{"compound": "Cu₅Pt₂Co₂", "space_group": "Imm2", "method": "GGA-PBEsol", "volume [Å³ per atom]": 12.1}
{"compound": "Ca₃N₂", "space_group": "P3̄m1", "system": "(112̄0) surface plane, 11.5 Å thick", "method": "PBEsol+D3(BJ)", "electron affinity [eV]": 2.11}
{"compound": "SnTiS₃Se", "space_group": "Cm", "system": "two-dimensional structure, 1 monolayer", "method": "DFT-LDA", "density of states within about 0.2 eV of the Fermi level [states/eV per atom]": 0.229}
{"compound": "Ga₂TeSe", "space_group": "P6₃mc", "system": "two-dimensional structure, 3 monolayers", "method": "r²SCAN", "remark": "doubtful", "ionization potential [eV]": 5.76}
{"compound": "stannite-type SnCdCu₂Te₄", "system": "Sr dopant on a Cd site, 1 of 4 replaced", "method": "mBEEF", "remark": "doubtful: it includes the strain energy of another functional's geometry", "substitution energy [eV]": -1.75}
{"compound": "Cs4RuO4", "space_group": "C2/m", "system": "(010) surface, 9.9 Å film", "method": "DFT-LDA", "ionization potential [eV]": 2.43}
{"compound": "VMo₂Se₅Te", "space_group": "Cm", "method": "DFT-LDA", "remark": "doubtful: it includes the strain energy of another functional's geometry", "energy of formation [eV per atom]": -0.60}
{"compound": "Ta5Cr", "space_group": "Cmmm", "method": "BEEF-vdW", "density of states within about 0.2 eV of the Fermi level [states/eV per atom]": 1.193}
{"compound": "Au₄PtPdCa", "space_group": "I4̄m2", "method": "r²SCAN", "density of states within about 0.4 eV of the Fermi level [states/eV per atom]": 0.378, "shear modulus (Hill average) [GPa]": 36.90, "Young's modulus (Hill average) [GPa]": 101.5, "energy of mixing from CaPd2Au4 and CaPt2Au4 in the I4/mmm structure [meV/atom]": -0.812, "Poisson's ratio (Hill average)": 0.375, "longitudinal speed of sound in a polycrystal [km/s]": 3.567}
{"compound": "Sb2SSe2", "space_group": "Cm", "method": "r2SCAN+D3(BJ)", "lattice constant a [Å]": 6.892, "lattice constant b [Å]": 3.979, "lattice constant c [Å]": 9.796, "density [g/cm³]": 5.513, "mean distance to the nearest neighbour [Å]": 2.776, "mean distance from Sb to its 6 nearest neighbours [Å]": 2.855}
{"compound": "Fe5Co4Ge", "space_group": "C2/m", "system": "(100) surface, 5.7 Å film", "method": "r²SCAN", "surface energy [J/m²]": 3.08}
{"compound": "CuNi₉Nb₂", "space_group": "P4/mmm", "system": "Au dopant on a Cu site, 1 of 4 replaced", "method": "r²SCAN", "density of states within about 0.4 eV of the Fermi level [states/eV per atom]": 0.615}
{"compound": "HgMgI₂", "space_group": "R3̄m", "system": "(112̄0) surface plane, 8.2 Å thick", "method": "optPBE-vdW", "remark": "doubtful: the cells may differ in a second way, such as a distortion that only some of them made, so their differences needn't come from the stated change", "electron affinity [eV]": 3.05}
{"compound": "AgPdZr", "space_group": "I4mm", "system": "(110) surface plane, 12.3 Å thick", "method": "rev-vdW-DF2", "work function [eV]": 4.49}
{"compound": "GaIn₃Se₃S", "system": "neutral S antisite on the In site (next to 1 Ga and 3 Se) in a sheet, 32-atom supercell", "method": "r2SCAN+D3(BJ)-ATM", "net spin moment of the cell [μB]": 1, "largest spin moment on one atom [μB]": 0.496}
{"compound": "TaFeMn₂O₆", "space_group": "R3", "system": "neutral Mn antisite on the Fe site, relative to the pure elements, supercell of 40 atoms", "method": "MS-B86bl", "remark": "doubtful: it includes the strain energy of another functional's geometry", "defect formation energy [eV]": -0.92}